Simulation summary

With r2SCAN+rVV10, we obtain for TaMo₃S₆Te₂ (P-6m2, hexagonal) an electronic density of states near the Fermi level (within about 0.4 eV) of 0.210 states/eV per atom.
Calculations on WMoS₄ (P-6m2, hexagonal) ((0001) biaxial strain, ε = +1.5%) with PBE+D3(BJ) yield a lowest optical phonon frequency at Γ (imaginary shown as negative) of 32.96 cm^-1 and an orientationally averaged electronic relative permittivity ε_r,∞ of 12.38.
Calculations on rhenium ditelluride (R3m, rhombohedral) (pressure: 1.5 GPa) with rev-vdW-DF2 yield a D(E_F) of 0.851 states/eV per atom and a mean magnitude of the group velocity on the Fermi surface of 2.404 10⁵ m/s.
With MACE-MPA-0 (machine-learned potential), we obtain for RbLiF₂ (C2/c, monoclinic) (uniaxial strain ε = +2.4% along [100]) a strain energy E_s of 1.320 meV per atom and a uniaxial stress (tension positive) of 1.035 GPa.
With GGA-PBE, we obtain for CdHgS2 (P3m1) a B_0 of 52 GPa.
Calculations on CoCu₃ (Cmmm, orthorhombic) with PET-OMat-S (machine-learned potential) yield a VRH shear modulus G of 59.49 GPa, an isotropic Young's modulus in the Voigt–Reuss–Hill (VRH) scheme of 158.1 GPa, an isotropic Poisson ratio (VRH) of 0.329, a longitudinal wave speed c_L in a polycrystal of 5.097 km/s, a transverse sound velocity v_t of the polycrystalline aggregate of 2.575 km/s and a Debye temperature from elastic constants of 380.2 K.
With GGA-PBEsol, we obtain for Ta₃WC₄ (C2/m, monoclinic) an electronic density of states near the Fermi level (within about 0.2 eV) of 0.326 states/eV per atom.
With DFT-LDA, we obtain for GaSiGe₂ (P2, monoclinic) a unit-cell edge length a of 2.747 Å, a b-axis length of 7.116 Å, a cell parameter along the c axis of 3.751 Å, a D_calc of 5.899 g/cm3 and a mean NN distance of 2.563 Å.
Calculations on AlSc₃O₆ (R3, rhombohedral) with GGA-PBE yield a unit-cell edge length a of 5.232 Å, a cell parameter along the c axis of 13.97 Å, a D_calc of 3.878 g/cm3, a mean NN distance of 1.991 Å, a minimum first-shell distance around Sc of 2.043 Å and a maximum distance from Sc to its first-shell neighbors of 2.219 Å.
Calculations on fcc copper with GGA-PBEsol yield a D_calc of 9.289 g/cm3, a mean NN distance of 2.523 Å, a unit-cell edge length a of 3.568 Å and a mean bond length between the Cu site and its 12 nearest neighbours of 2.523 Å. Measurements on Cu (Fm-3m) find a density of 8900 kg/m³ (300 K) and a = 3.61 Å (cubic).
Calculations on CdZnTe₂ (R3m, rhombohedral) with DFT-LDA yield an atomic volume of 29.8 Å³/atom.
Calculations on InAlO3 (R32) (+0.75% uniaxial strain along [1-100]) with DFT-LDA yield a strain energy E_s of 0.487 meV per atom and a uniaxial stress (tension positive) of 1.989 GPa.
With DFT-LDA, we obtain for CsPbSnI₅ (Fmmm, orthorhombic) a Debye temperature from elastic constants of 137.7 K.
With GGA-PBE, we obtain for YPb₂TaO₆ (Amm2, orthorhombic) (+4.5% [010] uniaxial strain, lateral dimensions fixed) a lowest optical phonon frequency at Γ (imaginary shown as negative) of 37.33 cm^-1.
With GGA-PBEsol, we obtain for PtNi₃GeSi₃ (Pm, monoclinic) (uniaxial strain ε = +2.4% along [010]) a unit-cell edge length a of 5.200 Å, a b-axis length of 3.528 Å, a cell parameter along the c axis of 5.680 Å, a D_calc of 8.415 g/cm3, a mean NN distance of 2.318 Å and a minimum first-shell distance around Pt of 2.364 Å.
Calculations on C (Fd-3m) (-1% biaxial strain in the (001) plane) with HSE06@PBE yield a computed smallest direct gap of 6.878 eV. Experimentally, unstrained C (diamond, Fd-3m) has a smallest direct gap of 7.4 eV (298 K).